Within PBEsol at r2SCAN's lattice, the Si-Mn pair (Si(Ga)–Mn(Ga)) in wurtzite gallium(III) nitride (P63mc) (charge 0, Cs symmetry, local vibrational mode: the highest of 8, mainly a stretch of N-Si) is found to have a mode frequency (harmonic) of 803 cm-1.